Simulation summary

crystal	symmetry	case	method	remark	electron effective mass [electron masses]
TiPt2S2Se4	-	freestanding sheet, uniaxial strain of -2% parallel to the shortest primitive vector	DFT (r2SCAN)	-	0.81
InAl3Sb2As2	Amm2	-	DFT (PBEsol)	doubtful: the gap is so narrow that the bands may be inverted	0.07
scandium aluminum nitride Sc5AlN6	C2/m, no. 12	-	vdW-DF	doubtful: the gap is so narrow that the bands may be inverted	0.24
bismuth chloride BiCl3	-	freestanding sheet, uniaxially strained in-plane by -1.6%, normal to a shortest lattice vector	revPBE	-	0.82
Mo2S2SeTe	P3m1, no. 156	(0001) in-plane biaxial strain of +1%, no out-of-plane cell relaxation	PBE+rVV10L	-	0.69
Ga2Al3AsSb4	Imm2, no. 44	-	rSCAN	-	0.16
cesium copper sulfide CsCu3S2	P-3m1, no. 164	uniaxial ε_[1-100] = -4.5%, ε⊥ = 0	PBE+D3+SOC	-	0.45
Ge3Si3N8	P-6, no. 174	(0001) plane strained biaxially by +0.5%	MS2	-	0.33
lithium oxide Li2O	Pn-3m, no. 224	-	DFT (r2SCAN)	-	0.56
SrBiO2I	Cmcm, no. 63	ε_[100] = -0.5%, uniaxial	DFT (r2SCAN)	-	0.56
hafnium zirconium sulfide HfZrS4	P2/m, no. 10	(100) plane strained biaxially by +2%	PBE+D3(BJ)	doubtful	0.66
strontium hafnium titanium oxide Sr2HfTiO6	P4/mmm, no. 123	-	DFT (PBEsol)	-	0.61
PbTeO3	P2_1/m, no. 11	-	DFT (PBEsol)	doubtful	2.54
Hf2N2O	I4/mmm, no. 139	-	DFT (r2SCAN)	doubtful	0.34
TaSbO5	P1, no. 1	ordered, space group P1, 67% unlike pairs	DFT (PBEsol)	-	0.50
TiSiC2	Cm, no. 8	-	DFT (r2SCAN)	doubtful	4.81